Calculations on Sn2Cu2Co (P3m1, #156) (P = 16 GPa) with LDA yield a density of states within about 0.2 eV of the Fermi level of 0.359 states/eV per atom.

Calculations on AuHf (P4/mmm, #123) with LDA (VWN) yield a density of states within about 0.2 eV of the Fermi level of 1.029 states/eV per atom and a mean Fermi velocity of 5.334 10⁵ m/s.

Calculations on AlW2C (P63/mmc, #194) ((10-10) biaxial strain, ε = -2.25%) with r2SCAN yield a density of states within about 0.2 eV of the Fermi level of 0.535 states/eV per atom, an energy relative to the unstrained cell of 17.94 meV/atom and a mean in-plane stress, positive in tension of -10.04 GPa.

Calculations on Sc3La2P4As (Imm2, #44) ((010) biaxial strain, ε = +1.6%) with SCAN yield a density of states within about 0.2 eV of the Fermi level of 0.076 states/eV per atom.

Calculations on Au2PdTi (Pmmn, #59) with r2SCAN yield a density of states within about 0.2 eV of the Fermi level of 0.592 states/eV per atom.

With r2SCAN+rVV10, we obtain for MnYF6 (Fm-3m, #225) a density of states within about 0.2 eV of the Fermi level of 0.506 states/eV per atom, a spin polarisation near the Fermi level of 100 % and a largest spin moment on one atom of 3.530 μB.

Calculations on SnAuNi (I4/mmm, #139) (-0.75% axial strain in the [100] direction) with LDA (VWN) yield a density of states within about 0.2 eV of the Fermi level of 0.664 states/eV per atom.

Calculations on ZnZr2Ge (P4/mmm, #123) with HSE06 yield a density of states within about 0.2 eV of the Fermi level of 0.705 states/eV per atom and a mean Fermi velocity of 4.192 10⁵ m/s.

Calculations on MgSn5 (P-62m) with LDA yield a density of states within about 0.2 eV of the Fermi level of 0.485 states/eV per atom.

With LDA, we obtain for GaBa (Cmcm, #63) (remark: doubtful: it relaxed to a cell whose proportions differ from the given one's by over 8%) a density of states within about 0.2 eV of the Fermi level of 1.249 states/eV per atom and a mean Fermi velocity of 2.752 10⁵ m/s.

With MS2, we obtain for TaHfAsP (P63mc, #186) a density of states within about 0.2 eV of the Fermi level of 0.383 states/eV per atom.

With vdW-DF3-opt2, we obtain for AlTa2C (R3m, #160) a density of states within about 0.2 eV of the Fermi level of 0.333 states/eV per atom and a mean Fermi velocity of 5.658 10⁵ m/s.

With AM05, we obtain for CoNi2Ga3 (P4/mmm) (at 2 GPa) a density of states within about 0.2 eV of the Fermi level of 0.550 states/eV per atom.

With LDA, we obtain for InZn2Lu (Fm-3m, #225) a density of states within about 0.2 eV of the Fermi level of 0.223 states/eV per atom, a mean Fermi velocity of 5.727 10⁵ m/s, a shear modulus (Hill average) of 26.71 GPa, a Young's modulus (Hill average) of 72.33 GPa, an elastic constant C11 of 110.7 GPa and an elastic constant C12 of 68.72 GPa.

Calculations on Ga2Ti4VTa (I4/mmm, #139) ((001) biaxial strain, ε = +2%) with v2-sregTM yield a density of states within about 0.2 eV of the Fermi level of 1.148 states/eV per atom, a spin polarisation near the Fermi level of -23.32 % and a largest spin moment on one atom of 1.402 μB.

With TM, we obtain for Hf3S2Se2Te2 (P3m1, #156) ((0001) biaxial strain, ε = -2.25%) a density of states within about 0.2 eV of the Fermi level of 0.237 states/eV per atom.

Calculations on BiNi6V (P4/mmm, #123) (-3% equibiaxial strain in (001), other strain components zero) with N12 (remark: doubtful: the average over energy may be far from the value at the Fermi level itself, and can even change the other way) yield a density of states within about 0.2 eV of the Fermi level of 0.750 states/eV per atom.

With vdW-DF-C09, we obtain for CdNaCs2F6 (Fm-3m, #225) (P = 4 GPa) (remark: doubtful: the average over energy may be far from the value at the Fermi level itself, and can even change the other way) a density of states within about 0.2 eV of the Fermi level of 0.842 states/eV per atom.

With AM05, we obtain for Ni8MoCr (P4/m, #83) a density of states within about 0.2 eV of the Fermi level of 1.159 states/eV per atom.

Calculations on AgCs3Te (P63/m, #176) with HSE12s (remark: doubtful) yield a density of states within about 0.2 eV of the Fermi level of 0.342 states/eV per atom.

Calculations on Cd5SSe3Te (I4mm, #107) with rVV10 yield a density of states within about 0.2 eV of the Fermi level of 0.254 states/eV per atom.

Calculations on Pd6Ge2Si (P-62m) with r2SCAN yield a density of states within about 0.2 eV of the Fermi level of 0.215 states/eV per atom.

Calculations on ordered Hf0.5Zr0.5Au (Pmmm, #47) with HISS yield a density of states within about 0.2 eV of the Fermi level of 0.784 states/eV per atom and a mean Fermi velocity of 5.549 10⁵ m/s.

Calculations on ZnCdMg2Te4 (R3m, #160) with PBEsol yield a density of states within about 0.2 eV of the Fermi level of 0.330 states/eV per atom.